Calculations on the reaction Si-H* + aniline → Si-NHPh* + H2 on Si(100)-(2×1) with two H per dimer, one on each dimer atom (in-plane cell area 1.18 nm²) with rev-vdW-DF2//r2SCAN+rVV10 (remark: r2SCAN+rVV10 missed its lab check on barriers; a lower path may exist) yield an activation barrier (from the adsorbed state) of 1.65 eV and a transition-state energy (relative to the separated reactants) of 1.27 eV.

With LAK, we obtain for Rh2CsAs2 in #139 (at the r2SCAN equilibrium geometry) a product ρλ of resistivity and mean free path (constant mean free path, along a) of 19.4 ×10⁻¹⁶ Ω m², a product ρλ of resistivity and mean free path (constant mean free path, along c) of 155 ×10⁻¹⁶ Ω m² and a product ρλ of resistivity and mean free path (constant mean free path, from the conductivity's mean over directions) of 27.3 ×10⁻¹⁶ Ω m².

Calculations on the reaction Ta(CH3)3Cl2* → Ta(CH3)3Cl* + Cl* on N-terminated ε-TaN(10-11) with RPBE//rev-vdW-DF2 (remark: it probably has a faster way to split) yield an activation barrier from the adsorbed reactant of 0.20 eV and an energy of the transition state relative to the gas-phase reactant of -1.34 eV.

With ωB97M-V/SMD//B3LYP-D4, we obtain for the first transition state in the aqueous cleavage of the Ge-O bond of GeCl(OH)2-OGeH3 (a cluster model of GeO2) by HF (3 further explicit waters, etchant at 1 mol/L, associative path; at this point: Ge-F forms and 2 H transfers) a Ge-O Wiberg bond order (bond to the leaving group) of 0.77, an intrinsic atomic orbital charge on the central Ge of 1.60 e, an intrinsic atomic orbital charge on the leaving O of -0.91 e and a Ge-F Wiberg bond order (forming bond) of 0.15.

With PBEsol, we obtain for NaCl-type AlN with Lu substituting 33.3% of the cations (fully relaxed, single Al32Lu16N48 SQS) (remark: the same calculation in HSE06 missed its lab check) a calculated band gap (counting any defect levels) of 1.3 eV.

Calculations on a free-standing 1.7 nm thick (001) film of TiSi2 in Fddd (with a the shortest axis and c the longest, 8 atomic layers, with 5.1 H atoms/nm² adsorbed in an ordered layer on the top face) with PBEsol on rescaled r2SCAN geometries yield a density of states at the Fermi level (per atom of the conductor) of 0.398 states/(eV atom).

Calculations on the ligand transfer F* + SiHCl(CH3)2 → H* + SiFCl(CH3)2, which hands H to the added Al atom (originally bonded to 5 F) on α-AlF3(01-12) with one added AlF3 unit (1.92 nm² cell) with r2SCAN+rVV10 yield a length of the new H-Al bond in the product of 1.55 Å.

With r2SCAN+rVV10, we obtain for the band of the Hf-F stretch of F bonded to three Hf (mixed with the skeletal bend at Hf bonded to five F and four O; skeletal bend at Hf bonded to four F and three O; 5 modes per cell) on fluorinated monoclinic HfO2(-111), with 18.3 F per nm² (1.3 nm² per periodic cell) (remark: such values missed their lab check in r2SCAN+rVV10; less sure, as it couples to atoms that were held) a harmonic wavenumber (intensity-weighted mean) of 382 cm-1.

With binary-encounter-Bethe (BEB) theory on Hartree-Fock orbitals with an ωB97M-V threshold, we obtain for gaseous Zn(NH2)2 (name: diamidozinc) (remark: not checked against measurements) a total electron-impact ionization cross section at 70 eV of 7.95 Å², a total electron-impact ionization cross section at 100 eV of 7.97 Å², a total electron-impact ionization cross section at 200 eV of 6.78 Å², a total electron-impact ionization cross section at 500 eV of 4.34 Å² and a total electron-impact ionization cross section at 1000 eV of 2.77 Å².

With PBE0-D3(BJ)//ωB97X-D3(BJ), we obtain for the gas-phase dissociation Li(dmae) → Li + dmae (dmae: 2-dimethylaminoethoxo) (remark: not checked against measurements) a bond dissociation energy at 0 K of 3.92 eV.

Calculations on an In atom (bonded to 6 O; 3.18 Å from the defect) at interstitial H (charge -1; as a hydroxyl; nearest metals Ga at 2.6 Å, Zn at 2.6 Å, Zn at 2.8 Å, In at 2.9 Å and In at 3.1 Å) in amorphous InGaZnO4 with LAK on r2SCAN geometries (remark: such values missed their lab check, which had only other elements; a learned potential made the glass; metals trap two of the electrons, and in HSE06 such forms are almost never as stable as charge +1) yield a quadrupole coupling C_Q of ¹¹⁵In of 122 MHz.

With harmonic transition-state theory on r2SCAN+rVV10//rev-vdW-DF2, we obtain for the dissociation of cyclo[CH2CH2CH2CHCH2CH2CHCH]* into COD* and H* on the Rh(111) surface (cod: 1,5-cyclooctadiene) (remark: the same calculation in rev-vdW-DF2 missed its lab check on barriers; the slab's lower magnetic state isn't used) a log10 of the forward rate constant in s⁻¹ (200 °C) of 8.8, a log10 of the forward rate constant in s⁻¹ (300 °C) of 9.6, a log10 of the forward rate constant in s⁻¹ (400 °C) of 10.1 and a log10 of the backward rate constant in s⁻¹ (300 °C, per site at unit coverages) of 4.8.

Calculations on gaseous SiCl2(NEtMe) (name: dichloro(ethylmethylamido)silicon) with PBE0-D3(BJ)//ωB97X-D3(BJ) (remark: not checked against measurements) yield a vertical ionization energy of 7.70 eV, an adiabatic ionization energy of 6.66 eV, a vertical electron affinity of 1.04 eV, an adiabatic electron affinity of 2.15 eV and an anion vertical detachment energy of 3.12 eV.

Calculations on HCHO adsorbed on the (010) surface of ScSi with mixed Sc/Si termination (lattice parameters c < a < b) with r2SCAN+rVV10//rev-vdW-DF2 (remark: the same calculation in rev-vdW-DF2 missed its lab check on binding energies) yield a harmonic free energy of adsorption at 10 Pa (200 °C) of -1.08 eV, a harmonic free energy of adsorption at 10 Pa (300 °C) of -0.82 eV and a harmonic free energy of adsorption at 10 Pa (400 °C) of -0.58 eV.

Calculations on initially bare NiAl(110), after adsorbing 17.3 H per nm² (0.92 nm² cell) with r2SCAN+rVV10 (remark: from a provisional projection) yield a mean H-Ni ICOHP (added H bonded to 1 Al and 1 Ni) of -1.66 eV, a mean H-Ni bond order ICOBI (added H bonded to 1 Al and 1 Ni) of 0.23, a mean H-Al ICOHP (added H bonded to 1 Al and 1 Ni) of -2.98 eV and a mean H-Al bond order ICOBI (added H bonded to 1 Al and 1 Ni) of 0.38.

With RPBE//rev-vdW-DF2, we obtain for the (10-11) surface of WAl5 in P6322 (outer planes as cut: W/Al/Al/Al at depths of 0.0/0.3/0.6/1.0 Å) (remark: not checked against measurements) a work function of 4.1 eV.